Calculated properties

Compound  Symmetry  System  Functional  Result
TiNiB4  P6/mmm  -  r2SCAN  magnitude of e²qQ/h at the Ni site 16.5 MHz; highest Ni NQR frequency 8.25 MHz; B-site Vzz 1.08 ×10²¹ V/m²; EFG asymmetry (B) 0.00; magnitude of e²qQ/h at the B site 1.06 MHz; highest B NQR frequency 0.532 MHz
(C2H6OS)(CH2Cl2)  P-1  -  r2SCAN+rVV10  45 component of the elastic stiffness tensor in Voigt notation 0.9 GPa; 46 component of the elastic stiffness tensor in Voigt notation -1.0 GPa; 56 component of the elastic stiffness tensor in Voigt notation 0.2 GPa
Pt2Rh5Ru  I4/mmm  -  r2SCAN  spectral width of the indefinite-permittivity range 0.00 eV; mean interband ε″ (800–2500 nm) 100
GaInNa2Te4  I-4  -  r2SCAN+rVV10  energy separation between the two highest valence bands 0.41 eV
Ga4Cu3  C2/m  -  r2SCAN  partial DOS of Cu 3d states at EF per eV and Cu atom 0.093; partial DOS of Ga 4s states at EF per eV and Ga atom 0.079; partial DOS of Ga 4p states at EF per eV and Ga atom 0.37
Ca2PdPt2  Immm  -  r2SCAN  density of states at the Fermi level with spin-orbit coupling 0.35 per eV per atom
BiTl5F8  R-3m  -  r2SCAN  mean Bader basin volume V_Bader of Tl 34.1 Å^3; mean Bader basin volume V_Bader of Bi 17.7 Å^3; mean Bader basin volume V_Bader of F 18.1 Å^3
Sr2RhPdBi4  Amm2  -  r2SCAN+rVV10  ε2 at 0.5 eV excluding the intraband (Drude) term 59; ε2 at 0.75 eV excluding the intraband (Drude) term 45; ε2 at 1 eV excluding the intraband (Drude) term 35; ε2 at 1.25 eV excluding the intraband (Drude) term 28; ε2 at 1.5 eV excluding the intraband (Drude) term 19; ε2 at 2 eV excluding the intraband (Drude) term 13
CuHoCaSe3  Cmcm  -  r2SCAN  mean Bader basin volume V_Bader of Ca 14.4 Å^3; mean Bader basin volume V_Bader of Ho 15.5 Å^3; mean Bader basin volume V_Bader of Cu 14.2 Å^3; mean Bader basin volume V_Bader of Se 31.4 Å^3
Pt2Ca3Si4  C2/m  -  r2SCAN  mean interband ε″ (800–2500 nm) 18
ordered Hf1.5Zr1.5Co2  Amm2  -  r2SCAN  hafnium 5d occupation number per atom 3.1; normalized first moment of the occupied Hf 5d projected density of states about EF -1.92 eV; zirconium 4d occupation number per atom 3.2; normalized first moment of the occupied Zr 4d projected density of states about EF -2.04 eV; cobalt 3d occupation number per atom 7.9; normalized first moment of the occupied Co 3d projected density of states about EF -1.95 eV
YBi2ScO6  R3  -  r2SCAN  modulus of elasticity in shear 29.8 GPa; elastic modulus 77.6 GPa; transverse contraction ratio 0.30; mass per unit volume 7.24 g/cm³; bulk modulus under hydrostatic loading 62.0 GPa; universal anisotropy factor AU 2.3
Tl4KI5  Immm  -  r2SCAN shifted to the HSE06 gap + SOC  calculated onset–gap separation (E_onset − E_gap) 0.01 eV; direct optical absorption onset E_onset at 10 μm⁻¹ 3.12 eV; linear absorption coefficient (direct transitions, 589 nm) 0.00 per μm; ideal solar cell efficiency for a 0.5 μm thick absorber with direct absorption only 11.8 %
NiPt5Se12  C2/m  -  HSE06  calculated electronic band gap Eg with SOC included 0.11 eV
Co3MnAs4  P2/m  -  r2SCAN  magnetization M 0.7 μ_B/atom
C14 Laves phase Ru2Lu  -  99Ru Mössbauer spectrum  r2SCAN  average isomer shift relative to Ru metal 0.15 mm/s
C2S2Cl4  P21/c  -  r2SCAN+rVV10 shifted to the HSE06 gap  principal refractive index at 589 nm (axis inclined 18° to c) 1.84; b-axis refractive index at 589 nm 1.91; n (λ = 589 nm, E at 27° to a) 1.99
La4ZrP5  I4  -  r2SCAN+rVV10  partial DOS of La 5d states at EF per eV and La atom 0.30; partial DOS of La 4f states at EF per eV and La atom 0.044; partial DOS of Zr 4d states at EF per eV and Zr atom 0.40; partial DOS of P 3p states at EF per eV and P atom 0.081
Pd2YLa2  P4/mbm  -  r2SCAN  electronic density of states at the Fermi level N(EF) 0.98 per eV per atom
Zr2YCa3As6  C2/m  -  r2SCAN  position of the reflectivity dip 450 nm; reflectance at the local minimum of the reflection spectrum 27 %
Ir9Sc2La  R-3m  -  r2SCAN  formation enthalpy -0.6 eV/atom
LaNi3GaB  P6/mmm  -  r2SCAN  calculated bandgap energy 0.0 eV
Mg5YSr4  P4/mmm  -  r2SCAN  magnetization M 0.0 μ_B/atom
NiMg2O3  C2/m  -  r2SCAN+U  effective electron mass in the b direction 4.0 m_0; effective electron mass in the a direction 4.2 m_0; out-of-plane (⊥ ab) electron effective mass m* 18 m_0
MgPbCa2Te4  P2/m  -  r2SCAN+rVV10  energy above the hull (EAH) 52 meV/atom; cohesive energy 3.71 eV/atom; mass per unit volume 5.45 g/cm³; energy of formation including the spin-orbit interaction -1.258 eV/atom
Ga5IrMg  P4/mmm  -  r2SCAN  mean atoms-in-molecules (AIM) charge on Mg 1.63 e; mean atoms-in-molecules (AIM) charge on Ir -1.51 e; mean atoms-in-molecules (AIM) charge on Ga -0.02 e
Hg3Yb  P6_3/mmc  -  r2SCAN  position of the reflectivity dip 650 nm; reflectance at the local minimum of the reflection spectrum 65 %
La2MnRhO6  C2/m  -  r2SCAN+U shifted to the HSE06 gap  refractive index at 589 nm nearly parallel to a* 2.56; b-axis refractive index at 589 nm 3.23; principal refractive index at 589 nm (axis inclined 8° to c) 3.49
SrCr(PO4)2  P-1  -  r2SCAN+U  magnitude of e²qQ/h at the Cr site 25.1 MHz; highest Cr NQR frequency 12.9 MHz
Ir2YB2  Fddd  -  r2SCAN  bulk modulus K 210 GPa
Ba2Ca2BiAsO  I4mm  -  r2SCAN+rVV10  effective mass of conduction electrons within the a–b plane 0.16 m_0; electron effective mass me* along the c direction 1.3 m_0
Hf2GaAl  Amm2  -  r2SCAN  volume 18 A^3/atom